DFT results

- trigonal S₅SeSn₃ (space group P3m1): r2SCAN+rVV10 calculated widest gap near the Fermi level 1.045 eV, calculated gap between filled and empty levels 1.045 eV
- CsRb3WSeO6 (space group P3): PET-OMat-S+D3(BJ) (machine-learned potential) elastic constant C44 5.28 GPa, highest zone-centre vibration of the computed cell 868.5 cm⁻¹, energy of mixing from Cs4WSeO6 and Rb4WSeO6 in the P3 structure 5.910 meV/atom, Poisson's ratio (Hill average) 0.356, longitudinal speed of sound in a polycrystal 2.647 km/s, transverse speed of sound in a polycrystal 1.253 km/s
- orthorhombic Ge₄Si₃Sn (space group Pmm2), neutral Si monovacancy (site 2 of 2), simulation box of 32 atoms: PBEsol mean outward shift of the defect site's first shell of neighbours -0.294 Å, largest shift of a host atom 0.480 Å
- (100) tetragonal Ni₂Si₂Y surface (space group I4/mmm), slab thickness = 7.9 Å: PBE density of states within about 0.2 eV of the Fermi level 0.677 states/eV per atom
- Sn3S2Se4 (space group C2/m), sheet, 1 layer: HSE06@PBE calculated band gap 1.81 eV
- trigonal Ga₄STe₃ (space group P3m1), As at the Te position (site 3 of 3), doped with 16.7% arsenic: optB86b-vdW (remark: doubtful) net spin moment of the cell 0.000 μB, largest spin moment on one atom 0.000 μB
- LaYO2I2 (space group Imma), sheet, 2 layers: r2SCAN+D3(BJ) ionization potential 6.69 eV
- monoclinic AlAs₄Ga₄P (space group Cm), neutral Ga monovacancy (site 4 of 4), 30-atom supercell, elemental reference states: PET-OMat-S (machine-learned potential) formation energy 3.59 eV
- tetragonal CaHf₂MgP₄ (space group P4/mmm): PBE (remark: doubtful) density of states within about 0.4 eV of the Fermi level 0.272 states/eV per atom
- InGaAlAs3 (space group Cm): PBE lowest optical phonon at the zone centre (negative if imaginary) 61.15 cm⁻¹
- CuZnO2 (space group P3m1), (11-20) surface, 9.6 Å film: PBE+U (remark: doubtful: it includes the strain energy of another functional's geometry) surface energy 0.91 J/m2
- monoclinic GeHfO₈Sn₂ (space group P2/m): LDA hole mass (harmonic mean over directions) 1.650 m_e